First-principles data

According to scalar-relativistic r2SCAN, an isolated pair of neutral Sc atoms (lowest electronic state found, spin-unrestricted) has an expectation value of S² at a separation of 0.2 Å of 0.00, an expectation value of S² at a separation of 0.25 Å of 2.02, an expectation value of S² at a separation of 0.3 Å of 2.01, an expectation value of S² at a separation of 0.35 Å of 0.00, an expectation value of S² at a separation of 0.4 Å of 0.00 and an expectation value of S² at a separation of 0.45 Å of 0.00.
At the optB88-vdW//rev-vdW-DF2 level, MoO2(C2H4)F(ads) → MoO2F(ads) + C2H4(ads) on Mo(110) (remark: this method puts whole depositions too far uphill) shows a reaction energy relative to isolated adsorbed species, without coadsorbate interactions of -0.22 eV.
At the scalar-relativistic Hartree-Fock level, the sodium–copper neutral-atom pair in isolation (lowest electronic state found, relative to the separated-atom limit) (remark: not checked against measurements) shows an interatomic potential energy U(r) at r = 0.45 Å of 855.3 eV, an interatomic potential energy U(r) at r = 0.5 Å of 627.6 eV, an interatomic potential energy U(r) at r = 0.6 Å of 358.7 eV, an interatomic potential energy U(r) at r = 0.7 Å of 218.1 eV, an interatomic potential energy U(r) at r = 0.8 Å of 135.9 eV and an interatomic potential energy U(r) at r = 0.9 Å of 83.12 eV.
At the a mean-field microkinetic model on optB88-vdW//rev-vdW-DF2 (worse than guessing on published processes) level, thermal ALD of rhodium on Rh(111) from (acetylacetonato)(1,5-cyclooctadiene)rhodium and Zn(C2H5)2 (doses: 10 Pa for 2 s then 100 Pa for 10 s, with 5 s purges, acac: acetylacetonate, cod: 1,5-cyclooctadiene) (remark: this model missed its lab check; the model has no sink for the precursor's carbon, so any that stays limits growth; no growth of Rh, with solid C favoured; that may be false, as this functional puts deposition too far uphill) shows a net growth per cycle of rhodium at a deposition temperature of 100 °C of 0.00 atoms/nm², a net growth per cycle of rhodium at a deposition temperature of 200 °C of 0.00 atoms/nm², a net growth per cycle of rhodium at a deposition temperature of 300 °C of 0.00 atoms/nm² and a net growth per cycle of rhodium at a deposition temperature of 400 °C of 0.00 atoms/nm².
At the RPBE//rev-vdW-DF2 level, atomic Ta surface species on the Si-terminated (10-12) face of TaSi2 (remark: the same calculation in rev-vdW-DF2 missed its lab check) shows an E_form relative to bulk Ta of 0.74 eV.
At the harmonic transition-state theory on RPBE//rev-vdW-DF2 level, CH3CH* → CH3C* + H* on the Mo/N-terminated β-Mo2N(001) surface shows a log10 of the forward rate coefficient in s⁻¹ at 200 °C of 13.0, a log10 of the forward rate coefficient in s⁻¹ at 300 °C of 13.1, a log10 of the forward rate coefficient in s⁻¹ at 400 °C of 13.1 and a log10(k_rev/s⁻¹) at 300 °C, per site at unit coverages of 7.5.
At the HSE06 hybrid DFT level, Re on Mo's site beside a vacancy of S in free-standing monolayer 2H-MoS2 (remark: a hybrid suits the metal reservoir poorly; a lower bound, as the guest's own compounds aren't counted; not checked against measurements) shows a formation energy E_f of the neutral defect in the Mo-rich limit, relative to hcp Re of 2.39 eV and a formation energy E_f of the neutral defect in the S-rich limit, relative to hcp Re of 0.93 eV.
At the r2SCAN meta-GGA level, an O atom (bonded to 2 In and 1 Ga; 3.36 Å from the defect) at interstitial H (charge -1; as H on metal; nearest metals In at 2.0 Å, Ga at 2.1 Å, In at 2.2 Å, Ga at 2.6 Å and Ga at 3.0 Å) in amorphous In-Ga-Zn-O (In:Ga:Zn = 2:2:1) (remark: such values missed their lab check; a learned potential made the glass; usually not the lowest form at this charge) shows a NQCC C_Q for ¹⁷O of 4.47 MHz and an asymmetry parameter η of the electric field gradient tensor of 0.67.
According to LAK on r2SCAN geometries, an O atom (bonded to 2 In and 1 Ga; 2.54 Å from the defect) at an O vacancy holding one H (charge -1; as H on metal; the missing O was bonded to 3 Ga; nearest metals Ga at 1.4 Å, Zn at 2.0 Å, Ga at 2.3 Å, Zn at 3.0 Å and Ga at 3.2 Å) in amorphous In-Ga-Zn-O (In:Ga:Zn = 1:2:1) (remark: such values missed their lab check; a learned potential made the glass; metals trap two of the electrons, and in HSE06 such forms are almost never as stable as charge +1) has a NQCC C_Q for ¹⁷O of 5.05 MHz.
According to RPBE//rev-vdW-DF2, the reaction CH3CH2OH* + F* → CH3CH2O* + HF* on the Ru(0001) surface (remark: not checked against measurements) has a reaction energy relative to isolated adsorbed species, without coadsorbate interactions of 0.03 eV.
According to r2SCAN-D4//ωB97X-D3(BJ), the gas-phase dissociative electron attachment e⁻ + Cu(acac)(NCMe) → Cu(NCMe)⁻ (as loosely held pieces) + acac (NCMe: acetonitrile, acac: acetylacetonato) (remark: not checked against measurements) has a thermochemical onset at 0 K of 3.23 eV.
According to HSE06 hybrid DFT, Zr_W in free-standing monolayer 2H-WTe2 (remark: such sites, shapes and spins missed their lab check) has a Zr Bader charge, charge state -1 of 1.59 e, a net magnetic moment from spin at q = -2 of 0.0 Bohr magnetons, a shortest Zr–Te bond length, charge state -2 of 2.83 Å and a Zr Bader charge, charge state -2 of 1.57 e.